Computed values

With PET-OMat-S (machine-learned potential), we obtain for the (11-20) facet of rhombohedral InBiSe<sub>2</sub> in R3m (film thickness 6.3 Å) a surface energy σ of 0.31 J/m².

Calculations on the (110) facet of tetragonal Y<sub>5</sub>PdCu<sub>4</sub> in P4/mmm (film thickness 9.7 Å) with HISS (remark: doubtful: it includes the strain energy of another functional's geometry) yield a surface energy σ of 1.15 J/m².

Calculations on the (101) facet of tetragonal Mg<sub>4</sub>La<sub>3</sub> in I4/mmm (film thickness 10.3 Å) with DFT-PBEsol yield a surface energy σ of 0.90 J/m².

With PET-OMat-S (machine-learned potential), we obtain for the (110) facet of cubic NbRhCoGa in F-43m (film thickness 10.7 Å) a surface energy σ of 1.70 J/m².

Calculations on the (001) facet of monoclinic BaTiO<sub>3</sub> (barium titanate) in P2<sub>1</sub>/m (film thickness 18.9 Å) with r2SCAN+rVV10+SOC (remark: doubtful: it includes the strain energy of another functional's geometry) yield a surface energy σ of 0.47 J/m².

Calculations on the (001) facet of orthorhombic Pd<sub>3</sub>CuZn in Cmcm (film thickness 6.1 Å) with HISS (remark: doubtful: it includes the strain energy of another functional's geometry) yield a surface energy σ of 1.42 J/m².

Calculations on the (100) surface of Ti2Au3 in P4/nmm (10.1 Å film) with DFT-PBEsol yield a surface energy σ of 2.06 J/m².

With DFT-r2SCAN, we obtain for the (100) facet of monoclinic K<sub>2</sub>CN<sub>2</sub> (potassium cyanamide) in C2/m (film thickness 10.9 Å) a surface energy σ of 0.54 J/m².

With DFT-PBEsol, we obtain for the (010) facet of monoclinic ordered Cd<sub>0.25</sub>Zn<sub>0.75</sub>Te in Cm (film thickness 10.9 Å) a surface energy σ of 0.30 J/m².

Calculations on the (100) facet of orthorhombic Mg<sub>3</sub>Y<sub>2</sub>Co<sub>2</sub> in Cmmm (film thickness 5.6 Å) with DFT-PBEsol yield a surface energy σ of 1.24 J/m².

Calculations on the (101) facet of tetragonal La<sub>6</sub>Sn<sub>3</sub>O<sub>2</sub> in I4/mmm (film thickness 14.3 Å) with DFT-PBEsol yield a surface energy σ of 0.82 J/m².

With optPBE-vdW, we obtain for the (010) facet of monoclinic Ca<sub>3</sub>Ga<sub>2</sub>Ge<sub>4</sub> in C2/m (film thickness 8.2 Å) (remark: doubtful: it includes the strain energy of another functional's geometry) a surface energy σ of 0.86 J/m².